DFT results

monoclinic HfO₂, strontium–lithium complex (Sr(Hf)–Liᵢ), net spin 1 μB at charge +2 and 0 μB at charge +1 / HSE06 + one-dimensional multiphonon theory (remark: the carrier changes its orbital on the way; the host also self-traps holes; from an extrapolated curve; such values missed their lab check badly, and real capture can be far faster) / direct MPE hole capture cross section at 300 K (initial charge +1): 1.1e-19 cm² / direct MPE hole capture cross section at 150 K (initial charge +1): 6.2e-22 cm² / direct MPE hole capture cross section at 450 K (initial charge +1): 1.2e-18 cm² / direct multiphonon hole capture coefficient at 300 K for the defect in charge state +1: 7.4e-13 cm³/s / activation energy of the hole capture cross section near 300 K for charge state +1: 0.17 eV
4H-SiC (P6₃mc), silicon–fluorine complex (Si(C)–Fᵢ), on the hexagonal site of C, net spin 0 μB at charge +1 and 1 μB at charge 0, in a metastable form at charge +1 / DFT (r2SCAN) (remark: one charge is never the lowest (negative U); such energies were too low in their lab check) / vertical optical ionization energy, electron to the conduction band, initial charge state 0: 2.51 eV / vertical luminescence energy for valence-band hole capture, initial defect charge 0: 0.10 eV